Relaxed structures from a DFT study of one CO2 molecule in amorphous As2Se3

They can include metastable forms, forms that only their symmetry keeps from distorting, and reference structures, such as a clean host or a free molecule. Many lattices were held, and may come from another functional. Learned potentials proposed many of the starting structures, and made any amorphous part.

A cell of the film with one added CO2 (42 As, 1 C, 2 O and 63 Se atoms), relaxed in r2SCAN+rVV10:
108
Lattice="14.1079 -0.1771 -0.0477 -0.1862 14.6482 0.2747 -0.0532 0.2652 14.6009" pbc="T T T"
As 2.959 4.557 0.191
As 3.048 11.409 0.431
Se 4.456 9.457 0.647
As 10.901 12.636 0.626
Se -0.051 5.946 0.807
As 9.743 6.334 0.935
Se 8.605 0.74 1.186
As 12.481 0.862 1.23
Se 2.812 0.347 1.322
Se 2.19 6.53 1.345
As 4.903 1.591 1.391
Se 12.668 11.212 1.36
Se 6.317 6.342 1.896
As 0.398 12.969 1.896
Se 10.702 8.257 2.031
Se 9.029 11.643 1.961
Se 4.13 3.791 2.116
Se 5.768 13.162 2.138
As 10.474 1.773 2.411
Se 13.731 2.526 2.459
Se 1.82 11.113 2.478
As 7.009 8.42 2.922
As 7.998 13.698 3.066
As 7.682 5.17 3.581
Se 4.851 9.43 3.612
As 1.226 1.336 3.717
Se 11.2 5.218 3.774
As 12.239 7.374 3.77
Se 10.729 0.049 4.003
As 4.493 13.271 4.19
Se 0.071 13.783 4.156
Se 4.427 1.067 4.337
O 13.265 10.577 4.381
C 12.205 11.074 4.443
Se 3.229 6.827 4.527
O 11.166 11.605 4.492
Se 7.596 7.194 4.915
As 6.727 1.733 5.043
As 1.934 4.829 4.976
Se 6.218 4.105 5.18
Se 11.104 8.456 5.649
As 12.255 4.419 5.825
Se 6.251 12.947 5.8
Se 0.283 1.894 5.919
Se 9.603 2.626 5.899
Se 5.338 9.448 5.907
Se 0.064 6.094 6.008
As 1.824 10.183 6.214
As 11.153 0.926 6.587
As 4.288 7.371 6.67
Se 3.156 4.126 6.891
Se 2.502 12.414 6.988
As 2.236 1.901 7.3
Se 6.516 1.481 7.449
As 12.801 8.292 7.433
As 4.866 14.232 7.4
Se 10.923 5.571 7.522
Se 8.44 10.787 7.524
Se -0.126 10.582 7.573
Se 9.399 13.865 7.55
Se 2.524 8.597 7.838
As 10.821 11.146 7.775
As 9.572 3.647 8.129
As 13.552 3.864 8.778
As 8.317 8.81 8.844
Se 5.887 9.117 8.779
Se 11.09 2.018 8.982
Se 11.376 9.216 9.159
Se 12.763 13.772 9.233
Se 0.761 6.061 9.255
As 3.076 11.819 9.275
Se 1.116 2.304 9.364
As 10.515 12.868 9.496
Se 5.189 13.045 9.47
Se 3.573 6.862 10.285
Se 6.233 4.412 10.41
Se 1.947 13.601 10.489
Se 7.063 1.125 10.79
Se 9.269 6.121 10.763
As 5.624 7.986 10.882
As 13.902 12.418 10.887
Se 12.659 4.111 11.005
Se 8.488 9.788 11.089
As 9.017 2.359 11.53
As 4.057 4.796 11.452
As 0.503 5.681 11.609
As 7.981 13.7 11.604
Se 4.718 9.974 11.841
Se 13.763 7.736 11.86
As 13.426 1.173 12.029
As 9.928 8.062 12.101
As 7.466 5.451 12.227
Se 9.949 0.294 12.373
Se 1.433 2.293 12.806
Se 13.483 13.507 13.059
As 3.19 8.805 13.291
Se 10.064 11.578 13.329
As 2.852 0.494 13.45
Se 4.795 1.915 13.511
Se 8.268 3.569 13.533
Se 4.797 5.783 13.541
Se 1.472 10.502 13.52
Se 6.644 13.207 13.613
Se 12.095 2.278 13.762
Se 11.4 5.959 13.934
Se 8.384 7.941 13.962
As 12.956 7.82 14.132
As 7.827 11.289 14.343

A cell of the film with one added CO2 (42 As, 1 C, 2 O and 63 Se atoms), relaxed in r2SCAN+rVV10:
108
Lattice="14.5359 -0.3876 0.4641 -0.3827 14.5631 0.4318 0.491 0.4593 14.5734" pbc="T T T"
Se 4.685 6.051 0.37
As 1.579 10.452 0.481
Se 1.274 1.627 0.668
As 11.558 2.17 0.735
As 2.355 14.277 0.749
As 7.224 1.18 1.11
Se 1.51 8.124 1.16
Se 8.783 12.964 1.422
As 6.519 12.092 1.471
Se 11.372 6.724 1.748
Se 5.809 2.929 1.993
As 5.902 8.663 2.07
Se 1.949 4.889 2.325
Se 3.036 11.145 2.326
As 12.708 8.661 2.363
As 9.174 3.817 2.478
As 12.931 5.007 2.51
Se 7.691 7.12 2.613
Se 10.829 10.201 2.589
Se 5.501 13.993 2.573
As 2.145 2.449 2.737
As 4.253 5.553 2.684
As 12.656 11.82 2.85
Se 8.739 1.483 2.961
Se 6.55 10.601 3.396
Se 11.362 3.474 3.528
Se 4.14 7.844 3.528
Se 11.732 13.868 3.647
Se 0.131 2.353 4.048
As 1.331 11.003 4.017
Se 0.996 13.369 4.504
Se 13.365 8.315 4.656
As 6.961 6.595 4.86
As 1.153 4.114 5.386
As 11.352 7.203 5.415
Se 8.739 5.088 5.485
Se 10.258 0.328 5.721
Se 9.228 11.6 5.7
Se 7.989 8.594 5.768
Se 2.773 10.347 5.853
Se 3.171 2.818 5.969
As 4.834 12.745 5.952
As 12.157 14.004 6.026
Se 6.712 14.283 6.015
Se 12.431 5.137 6.135
Se 1.152 7.185 6.427
As 11.491 11.644 6.49
As 1.145 13.574 6.877
Se 10.149 2.3 6.951
Se 4.519 6.044 7.002
As 7.944 12.762 7.414
Se 5.977 11.287 7.53
Se 3.423 14.032 7.468
Se 11.146 8.184 7.616
As 1.602 11.299 7.702
Se 8.321 5.525 7.753
Se 14.034 9.76 7.797
As 8.751 7.943 7.939
Se 14.617 3.424 7.979
As 13.788 5.706 8.014
Se 5.602 2.409 8.101
As 3.278 3.19 8.349
As 2.54 6.639 8.28
As 5.712 7.336 8.671
Se 11.278 12.203 8.813
Se 3.671 8.725 8.886
As 9.842 1.134 9.047
Se 1.85 1.288 9.109
As 12.76 10.431 9.698
Se 12.11 1.553 9.801
Se 6.29 14.135 9.922
As 7.744 11 10.143
Se 5.434 5.501 10.206
As 6.378 1.82 10.305
Se 8.659 2.77 10.34
Se 14.345 11.856 10.895
As 1.781 9.474 10.97
As 0.849 2.268 11.131
Se 14.3 4.02 11.242
Se 9.773 10.194 11.191
Se 8.854 6.593 11.334
Se 6.387 9.37 11.366
As 12.014 3.237 11.507
As 3.83 0.986 11.629
Se 3.28 11.342 11.562
As 7.045 12.813 11.802
Se 2.911 3.242 11.866
Se 12.613 13.083 11.914
Se 2.734 7.596 12.084
As 6.619 6.205 12.16
O 12.489 6.523 12.314
Se 9.151 13.862 12.297
As 8.42 8.686 12.515
C 11.896 7.422 12.762
Se 6.909 3.984 12.98
Se 12.282 1.536 13.179
O 11.291 8.326 13.198
Se 1.685 14.297 13.24
Se 14.631 9.299 13.25
Se 5.199 0.918 13.648
Se 4.052 10.731 13.656
As 0.962 7.665 13.762
As 12.078 11.737 13.872
As 9.563 12.156 13.954
As 5.067 4.073 14.558
Se 10.229 4.125 14.718
Se 13.84 4.219 15.053
Se 13.104 13.387 15.274

A cell of the film with one added CO2 (42 As, 1 C, 2 O and 63 Se atoms), relaxed in r2SCAN+rVV10:
108
Lattice="14.5359 -0.3876 0.4641 -0.3827 14.5631 0.4318 0.491 0.4593 14.5734" pbc="T T T"
Se 4.716 6.04 0.345
As 1.628 10.457 0.463
Se 1.313 1.599 0.641
As 11.585 2.152 0.697
As 2.399 14.259 0.703
As 7.255 1.16 1.061
Se 1.554 8.132 1.145
As 6.545 12.07 1.44
Se 8.804 12.953 1.384
Se 11.387 6.692 1.744
Se 5.848 2.914 1.95
As 5.941 8.644 2.045
Se 1.991 4.86 2.288
As 12.728 8.636 2.328
Se 3.084 11.134 2.313
As 9.199 3.793 2.443
As 12.957 4.978 2.49
Se 10.847 10.173 2.534
Se 5.517 13.982 2.519
Se 7.724 7.093 2.585
As 2.184 2.419 2.713
As 4.293 5.533 2.659
As 12.672 11.794 2.799
Se 8.771 1.456 2.913
Se 6.605 10.582 3.366
Se 11.386 3.442 3.498
Se 4.181 7.825 3.505
Se 11.742 13.838 3.597
Se 0.172 2.324 4.025
As 1.349 10.962 3.973
Se 0.927 13.314 4.461
Se 13.383 8.32 4.627
As 6.999 6.569 4.836
As 1.169 4.125 5.333
As 11.375 7.199 5.384
Se 8.782 5.072 5.471
Se 10.274 0.296 5.685
Se 8.027 8.576 5.726
Se 9.265 11.562 5.67
Se 2.787 10.339 5.821
Se 3.23 2.896 5.908
As 4.866 12.691 5.86
Se 6.748 14.226 5.917
As 12.178 13.982 5.973
Se 12.459 5.132 6.097
Se 1.186 7.183 6.375
As 11.526 11.623 6.46
As 1.179 13.575 6.818
Se 10.173 2.271 6.91
Se 4.559 6.073 6.971
Se 3.468 14.075 7.295
As 7.957 12.731 7.363
Se 5.987 11.262 7.485
Se 11.181 8.174 7.589
Se 8.347 5.527 7.733
As 1.636 11.311 7.672
Se 14.077 9.762 7.78
Se 14.656 3.43 7.939
As 8.782 7.944 7.906
Se 5.646 2.425 8.042
As 13.821 5.709 7.969
As 2.565 6.642 8.236
As 3.324 3.212 8.298
As 5.733 7.367 8.653
Se 11.311 12.202 8.778
Se 3.678 8.733 8.868
As 9.884 1.122 9.017
Se 1.902 1.303 9.042
Se 12.151 1.585 9.749
As 12.788 10.434 9.674
Se 6.323 14.141 9.856
As 7.778 10.998 10.101
As 6.41 1.821 10.248
Se 5.459 5.518 10.172
Se 8.692 2.762 10.3
Se 14.368 11.863 10.868
As 1.789 9.476 10.957
As 0.887 2.271 11.069
Se 14.337 4.029 11.209
Se 9.801 10.197 11.166
Se 8.877 6.605 11.314
Se 6.412 9.385 11.337
As 12.05 3.246 11.476
Se 3.295 11.341 11.537
As 3.862 0.985 11.585
As 7.068 12.823 11.743
Se 2.942 3.241 11.827
Se 12.624 13.085 11.874
As 6.64 6.208 12.133
Se 2.745 7.597 12.067
Se 9.169 13.874 12.261
O 12.505 6.502 12.413
As 8.44 8.697 12.493
C 11.906 7.419 12.817
Se 6.932 3.981 12.935
Se 12.322 1.532 13.135
O 11.293 8.338 13.207
Se 14.647 9.304 13.246
Se 1.715 14.299 13.197
Se 5.235 0.915 13.6
Se 4.088 10.733 13.623
As 0.985 7.673 13.757
As 12.085 11.724 13.819
As 9.571 12.156 13.907
As 5.098 4.063 14.523
Se 10.261 4.116 14.685
Se 13.876 4.194 15.034
Se 13.126 13.36 15.223

A cell of the film with one added CO2 (42 As, 1 C, 2 O and 63 Se atoms), relaxed in r2SCAN+rVV10:
108
Lattice="14.5359 -0.3876 0.4641 -0.3827 14.5631 0.4318 0.491 0.4593 14.5734" pbc="T T T"
Se 4.634 6.051 0.404
As 1.459 10.383 0.428
Se 1.243 1.634 0.674
As 11.558 2.128 0.803
As 2.327 14.288 0.766
Se 1.383 8.058 1.119
As 7.192 1.181 1.164
Se 11.415 6.835 1.439
As 6.499 12.127 1.516
Se 8.77 12.994 1.52
Se 5.799 2.959 2.028
As 5.858 8.688 2.064
Se 1.884 4.893 2.335
As 12.68 8.746 2.263
Se 2.912 11.127 2.253
As 9.109 3.852 2.38
As 12.873 5.127 2.389
Se 7.679 7.172 2.587
Se 5.475 14.001 2.647
As 2.127 2.457 2.736
As 4.185 5.563 2.713
Se 10.787 10.23 2.657
As 12.654 11.804 2.947
Se 8.715 1.543 3.002
Se 6.442 10.622 3.426
Se 11.293 3.657 3.489
Se 4.089 7.867 3.518
Se 11.796 13.909 3.675
Se 0.143 2.323 4.091
As 1.331 11.074 4.066
Se 13.379 8.232 4.506
Se 1.258 13.461 4.524
As 6.94 6.62 4.824
As 11.363 7.153 5.294
As 1.202 4.07 5.407
Se 8.71 5.106 5.475
Se 10.287 0.42 5.734
Se 9.195 11.675 5.679
Se 7.927 8.625 5.767
Se 2.824 10.354 5.844
Se 3.203 2.756 6.013
Se 12.489 5.14 6.066
As 4.84 12.797 6.109
As 12.154 14.033 6.068
Se 6.7 14.367 6.125
Se 1.258 7.197 6.278
As 11.454 11.671 6.47
As 1.159 13.562 6.913
Se 10.258 2.361 7.018
Se 4.578 6.047 6.995
As 7.992 12.834 7.448
Se 11.136 8.201 7.467
Se 6.044 11.333 7.633
Se 8.278 5.544 7.733
Se 14.022 9.739 7.719
As 1.598 11.259 7.683
Se 3.399 13.957 7.7
As 13.89 5.79 7.891
As 8.761 7.95 7.901
Se 14.641 3.483 8.001
Se 5.62 2.384 8.157
As 2.572 6.689 8.203
As 3.309 3.198 8.377
As 5.742 7.358 8.667
Se 11.243 12.151 8.81
Se 3.703 8.752 8.864
As 9.859 1.157 9.08
Se 1.837 1.33 9.15
O 11.254 5.327 9.616
As 12.734 10.354 9.638
Se 12.122 1.487 9.886
Se 6.327 14.127 10.004
Se 5.459 5.511 10.189
C 11.688 6.227 10.228
As 7.865 11.028 10.235
As 6.41 1.823 10.367
Se 8.682 2.79 10.382
O 12.119 7.113 10.857
As 1.702 9.412 10.942
Se 14.31 11.762 10.88
As 0.871 2.317 11.176
Se 14.24 4.036 11.293
Se 6.401 9.431 11.383
Se 9.845 10.156 11.351
Se 8.79 6.643 11.513
Se 3.176 11.296 11.559
As 3.844 1.023 11.655
As 12.013 3.099 11.653
Se 2.941 3.295 11.879
As 7.114 12.826 11.887
Se 2.689 7.541 12.047
Se 12.614 12.991 11.961
As 6.522 6.232 12.205
Se 9.2 13.913 12.393
As 8.369 8.739 12.648
Se 6.844 4.007 13.007
Se 14.501 9.148 13.161
Se 1.688 14.321 13.236
Se 12.42 1.412 13.304
Se 3.958 10.666 13.644
Se 5.189 0.934 13.69
As 0.894 7.56 13.7
As 12.078 11.684 13.951
As 9.579 12.196 14.048
Se 10.213 4.006 14.649
As 5.023 4.071 14.604
Se 13.805 4.199 15.039
Se 13.202 13.296 15.334

A cell of the film with one added CO2 (42 As, 1 C, 2 O and 63 Se atoms), relaxed in r2SCAN+rVV10:
108
Lattice="14.5359 -0.3876 0.4641 -0.3827 14.5631 0.4318 0.491 0.4593 14.5734" pbc="T T T"
Se 4.527 5.932 0.412
As 11.438 2.21 0.51
As 1.673 10.461 0.474
Se 1.281 1.708 0.759
As 2.266 14.277 0.974
As 7.254 1.153 1.169
Se 1.615 8.137 1.185
As 6.513 12.057 1.41
Se 8.761 12.954 1.409
Se 11.376 6.755 1.774
Se 5.844 2.902 2.034
As 5.921 8.535 1.998
Se 3.138 11.153 2.321
As 12.933 5 2.423
As 12.754 8.689 2.352
Se 7.688 6.966 2.528
Se 10.832 10.185 2.502
As 9.191 3.782 2.569
Se 1.873 4.913 2.632
Se 5.477 13.952 2.559
As 4.219 5.487 2.766
As 12.531 11.944 2.801
As 2.091 2.454 2.887
Se 8.768 1.44 3.04
Se 6.786 10.457 3.222
Se 11.45 3.36 3.403
Se 4.232 7.789 3.584
Se 11.464 13.819 3.807
As 1.322 10.839 3.899
Se 0.501 13.054 4.452
Se 14.566 1.839 4.57
Se 13.375 8.42 4.672
As 7.027 6.417 4.805
O 6.11 2.96 5.22
Se 8.94 5.074 5.428
As 11.355 7.289 5.383
As 4.97 12.244 5.455
Se 6.875 13.767 5.507
As 0.92 3.993 5.564
Se 7.987 8.487 5.633
Se 2.689 10.275 5.824
Se 9.327 11.304 5.769
C 6.916 2.532 5.951
Se 12.419 5.198 6.054
Se 10.301 0.313 6.161
Se 2.955 2.821 6.21
As 12.085 13.863 6.152
Se 3.673 14.135 6.275
Se 1.113 7.056 6.448
As 11.544 11.477 6.629
As 1.361 13.679 6.586
O 7.728 2.111 6.679
Se 4.517 5.908 6.99
Se 10.898 2.29 7.274
As 7.858 12.483 7.296
Se 5.871 11.081 7.423
Se 11.162 8.197 7.608
Se 8.437 5.531 7.684
As 1.762 11.488 7.667
As 8.748 7.958 7.842
Se 14.21 9.913 7.904
As 13.665 5.715 8.03
Se 14.341 3.393 8.137
As 2.528 6.501 8.273
Se 5.027 1.755 8.374
As 2.986 3.034 8.637
As 5.68 7.284 8.605
Se 3.621 8.627 8.84
Se 11.249 12.077 8.935
Se 1.377 1.272 9.299
As 10.346 2.043 9.63
Se 7.269 14.427 9.588
Se 11.28 4.276 9.822
As 12.838 10.4 9.805
As 7.942 10.826 10.045
Se 8.244 3.206 10.056
Se 5.408 5.442 10.135
As 6.441 1.603 10.329
Se 0.283 4.699 10.918
As 1.758 9.44 10.999
Se 14.323 11.921 10.999
Se 9.852 10.04 11.298
As 0.845 2.388 11.401
Se 6.426 9.441 11.394
As 7.175 12.862 11.398
Se 8.752 6.548 11.473
Se 3.242 11.34 11.537
As 3.756 0.598 11.76
Se 3.152 2.976 11.838
Se 12.572 13.183 11.913
As 12.454 4.362 11.97
Se 2.813 7.616 12.096
As 6.479 6.117 12.175
Se 9.206 13.744 12.316
As 8.358 8.643 12.629
Se 12.044 2.124 12.692
Se 6.684 3.848 12.914
Se 14.626 9.196 13.302
Se 1.548 14.215 13.505
Se 4.106 10.754 13.603
Se 5.132 0.643 13.759
As 1.073 7.622 13.814
As 12.091 11.858 13.895
As 9.549 12.066 13.989
As 4.988 3.952 14.649
Se 10.074 4.194 14.773
Se 13.775 4.224 14.94
Se 12.808 13.644 15.309

A cell of the film with one added CO2 (42 As, 1 C, 2 O and 63 Se atoms), relaxed in r2SCAN+rVV10:
108
Lattice="14.5359 -0.3876 0.4641 -0.3827 14.5631 0.4318 0.491 0.4593 14.5734" pbc="T T T"
Se 4.634 6.061 0.41
As 11.468 2.102 0.468
As 1.075 10.191 0.476
Se 1.265 1.607 0.64
As 2.337 14.231 0.851
Se 1.21 7.844 1.104
As 7.18 1.162 1.27
Se 8.66 12.913 1.644
Se 11.285 6.716 1.675
As 6.36 12.106 1.883
Se 5.86 3.013 2.085
Se 2.64 10.999 2.215
As 12.655 8.643 2.292
Se 1.877 4.839 2.363
As 12.878 5.004 2.386
As 5.566 8.741 2.41
As 9.181 3.784 2.483
Se 10.823 10.238 2.546
As 2.097 2.41 2.727
As 4.163 5.539 2.734
Se 7.454 7.231 2.682
As 12.661 11.886 2.73
Se 5.358 14.093 2.805
Se 8.713 1.49 3.106
Se 11.409 3.357 3.368
Se 11.817 13.896 3.701
Se 3.856 7.721 3.775
Se 6.245 10.639 3.821
Se 0.092 2.31 4.056
As 1.276 11.245 4.185
Se 13.372 8.331 4.568
Se 1.814 13.568 4.597
As 6.976 6.544 4.947
Se 8.784 5.014 5.388
As 11.397 7.179 5.384
As 1.216 3.927 5.48
Se 9.307 11.552 5.465
Se 8.087 8.505 5.818
Se 2.742 10.26 5.881
Se 6.778 14.07 5.885
Se 10.423 0.303 6.024
Se 12.495 5.109 6.018
Se 3.115 2.474 6.078
As 12.237 13.848 6.096
As 4.832 12.607 6.17
Se 1.153 7.083 6.375
As 11.508 11.483 6.434
Se 4.49 5.883 7.013
As 1.354 13.631 6.96
Se 10.697 2.346 7.122
As 8.054 12.571 7.245
Se 11.216 8.082 7.623
Se 6.101 11.114 7.602
Se 8.434 5.363 7.684
Se 14.04 9.76 7.742
As 1.615 11.274 7.732
Se 3.564 13.724 7.936
Se 14.56 3.3 8.003
As 13.793 5.608 7.973
As 8.827 7.778 7.968
Se 5.606 2.266 8.094
As 2.522 6.57 8.25
As 3.288 3.002 8.433
As 5.715 7.228 8.617
Se 3.693 8.644 8.833
Se 11.193 12.041 8.753
Se 1.782 1.183 9.261
Se 7.72 14.59 9.405
As 10.527 2.007 9.553
As 12.717 10.292 9.647
Se 11.509 4.236 9.766
As 8.367 10.831 9.879
As 6.679 1.625 10.145
Se 5.422 5.428 10.182
Se 8.539 3.178 10.292
Se 0.44 4.64 10.846
As 1.585 9.267 10.846
Se 6.623 9.491 11.02
Se 14.14 11.812 10.952
As 7.431 12.922 11.069
As 1.072 2.345 11.294
Se 8.852 6.446 11.308
Se 10.022 10.023 11.457
Se 2.928 11.2 11.561
As 3.973 0.64 11.703
Se 3.332 3.003 11.794
Se 12.264 12.963 11.842
As 12.625 4.288 11.938
Se 2.695 7.482 11.961
As 6.603 6.109 12.148
As 8.373 8.537 12.43
Se 9.162 13.871 12.493
Se 12.224 2.039 12.662
Se 6.739 3.866 12.975
Se 14.38 8.899 13.09
Se 1.709 14.191 13.331
O 6.104 12.182 13.433
As 0.888 7.347 13.591
Se 3.499 10.406 13.642
Se 5.244 0.722 13.784
C 6.386 11.127 13.847
As 11.925 11.739 13.928
As 9.417 12.13 14.135
O 6.69 10.077 14.267
Se 10.083 4.044 14.688
As 5.015 4.085 14.674
Se 13.78 4.151 14.957
Se 12.951 13.502 15.191

A cell of the film with one added CO2 (42 As, 1 C, 2 O and 63 Se atoms), relaxed in r2SCAN+rVV10:
108
Lattice="14.5359 -0.3876 0.4641 -0.3827 14.5631 0.4318 0.491 0.4593 14.5734" pbc="T T T"
Se 4.455 6.044 0.47
As 11.368 2.23 0.572
As 1.549 10.604 0.612
Se 1.18 1.719 0.73
As 2.202 14.317 0.898
As 7.126 1.219 1.254
Se 1.442 8.265 1.269
Se 8.591 13.03 1.406
As 6.343 12.127 1.528
Se 11.142 6.751 1.907
Se 5.727 2.991 2.118
As 5.769 8.657 2.132
As 12.527 8.693 2.413
As 12.78 5.049 2.492
Se 10.645 10.246 2.479
Se 3.022 11.209 2.482
As 9.078 3.815 2.605
Se 1.761 4.944 2.552
Se 7.52 7.072 2.666
Se 5.347 14.039 2.659
As 1.997 2.488 2.845
As 4.088 5.579 2.809
As 12.389 11.961 2.778
Se 8.604 1.501 3.147
Se 11.326 3.371 3.443
Se 6.576 10.578 3.398
Se 4.022 7.874 3.638
Se 11.363 13.873 3.759
As 1.183 10.9 4.014
Se 0.445 13.166 4.499
Se 14.495 1.893 4.564
Se 13.133 8.499 4.746
As 6.829 6.525 4.929
As 0.818 4.116 5.474
Se 8.621 5.032 5.537
As 11.162 7.305 5.493
As 4.766 12.522 5.717
Se 7.876 8.536 5.791
Se 9.14 11.465 5.791
Se 2.553 10.364 5.939
Se 6.654 14.048 5.909
Se 2.958 3.042 6.033
Se 12.255 5.212 6.105
As 11.973 13.931 6.104
Se 10.123 0.234 6.197
Se 0.94 7.107 6.525
As 11.39 11.563 6.616
As 1.081 13.706 6.732
Se 3.408 14.216 6.81
Se 10.405 2.369 7.103
Se 4.359 6.163 7.094
Se 5.719 11.139 7.498
As 7.723 12.535 7.458
Se 11.006 8.199 7.728
Se 8.183 5.513 7.798
As 1.521 11.51 7.765
Se 14.262 3.346 8.043
As 8.594 7.929 7.991
Se 14.002 9.879 7.995
Se 5.338 2.494 8.135
As 13.523 5.652 8.087
As 3.021 3.224 8.446
As 2.356 6.649 8.378
As 5.507 7.462 8.784
Se 11.139 12.226 8.909
Se 3.422 8.792 8.976
Se 1.607 1.31 9.139
As 10.318 1.981 9.493
Se 11.174 4.204 9.848
Se 6.339 14.199 9.759
As 12.67 10.561 9.859
As 7.517 10.92 10.224
As 6.162 1.772 10.271
Se 8.268 3.003 10.34
Se 5.256 5.6 10.283
Se 14.183 12.108 10.989
As 1.661 9.676 11.088
As 0.839 2.381 11.217
O 12.858 7.336 11.241
Se 9.603 10.209 11.227
Se 14.724 4.297 11.318
Se 8.693 6.601 11.505
As 3.737 0.736 11.724
Se 6.258 9.383 11.653
Se 3.27 11.464 11.656
As 6.839 12.9 11.712
Se 3.054 3.079 11.834
Se 12.363 13.287 11.895
As 12.382 4.272 11.982
C 12.169 7.772 12.08
Se 2.546 7.759 12.173
As 6.429 6.23 12.274
Se 8.963 13.885 12.256
As 8.36 8.705 12.682
Se 12.048 2.06 12.775
O 11.458 8.188 12.911
Se 6.613 3.951 13
Se 14.569 9.584 13.426
Se 1.497 14.286 13.428
Se 5.089 0.768 13.749
Se 3.998 10.84 13.764
As 11.865 11.918 13.844
As 0.807 7.894 13.886
As 9.338 12.212 13.936
As 4.896 4.069 14.71
Se 9.965 4.159 14.803
Se 13.665 4.289 15
Se 12.705 13.64 15.273

A cell of the film (42 As and 63 Se atoms), relaxed in r2SCAN+rVV10:
105
Lattice="14.5359 -0.3876 0.4641 -0.3827 14.5631 0.4318 0.491 0.4593 14.5734" pbc="T T T"
As 11.346 2.255 0.547
Se 4.42 6.037 0.463
As 1.432 10.52 0.552
Se 1.169 1.741 0.726
As 2.189 14.338 0.871
Se 1.363 8.188 1.229
As 7.123 1.221 1.262
As 6.333 12.142 1.544
Se 8.592 13.026 1.469
Se 11.222 6.855 1.674
Se 5.736 3.008 2.118
As 5.744 8.67 2.115
As 12.778 5.132 2.399
As 12.567 8.773 2.375
Se 2.885 11.199 2.401
As 9.053 3.858 2.569
Se 1.737 4.952 2.587
Se 7.515 7.098 2.634
Se 10.679 10.306 2.56
Se 5.349 14.047 2.686
As 1.988 2.493 2.847
As 4.066 5.585 2.807
As 12.431 12.023 2.8
Se 8.623 1.538 3.134
Se 11.315 3.495 3.416
Se 6.464 10.595 3.425
Se 3.997 7.884 3.613
Se 11.413 13.938 3.777
As 1.131 10.959 4.04
Se 14.492 1.893 4.574
Se 0.579 13.277 4.551
Se 13.186 8.364 4.671
As 6.829 6.553 4.899
As 11.197 7.214 5.424
As 0.84 4.089 5.501
Se 8.593 5.025 5.514
Se 9.12 11.532 5.736
Se 7.905 8.549 5.753
Se 2.555 10.352 5.904
As 4.731 12.604 5.869
Se 6.622 14.125 6.023
Se 2.954 2.963 6.064
Se 12.295 5.152 6.116
As 11.985 13.952 6.135
Se 10.128 0.243 6.208
Se 0.971 7.074 6.525
As 11.373 11.572 6.57
As 1.04 13.637 6.863
Se 10.379 2.381 7.115
Se 4.39 6.14 7.078
Se 3.355 14.135 7.163
Se 5.765 11.133 7.526
As 7.755 12.558 7.465
Se 11.021 8.162 7.637
Se 8.17 5.517 7.771
As 1.48 11.392 7.768
As 8.62 7.926 7.948
Se 13.947 9.801 7.916
Se 14.274 3.327 8.071
As 13.549 5.638 8.1
Se 5.353 2.484 8.164
As 2.399 6.636 8.376
As 3.034 3.217 8.465
As 5.547 7.466 8.741
Se 11.114 12.142 8.886
Se 3.463 8.782 8.957
Se 1.607 1.32 9.216
As 10.327 2.011 9.509
Se 11.177 4.245 9.836
As 12.62 10.429 9.805
Se 6.435 14.221 9.791
Se 5.325 5.603 10.248
As 7.621 10.943 10.241
As 6.197 1.779 10.3
Se 8.287 3.041 10.358
Se 14.146 11.95 10.98
As 1.61 9.546 11.06
As 0.853 2.45 11.267
Se 14.737 4.364 11.315
Se 9.652 10.192 11.334
Se 8.703 6.651 11.582
Se 6.252 9.426 11.592
Se 3.112 11.421 11.64
As 3.75 0.799 11.709
As 6.906 12.905 11.739
Se 3.083 3.15 11.833
Se 12.387 13.212 11.89
As 12.392 4.359 11.97
Se 2.626 7.702 12.159
As 6.42 6.246 12.279
Se 9.008 13.904 12.324
Se 12.04 2.132 12.744
As 8.294 8.74 12.737
Se 6.605 3.968 13.001
Se 14.418 9.279 13.317
Se 1.494 14.344 13.387
Se 5.088 0.799 13.747
Se 3.901 10.819 13.73
As 0.845 7.701 13.831
As 11.898 11.92 13.89
As 9.369 12.217 13.995
As 4.888 4.061 14.713
Se 9.954 4.196 14.774
Se 13.657 4.295 14.961
Se 12.737 13.678 15.277
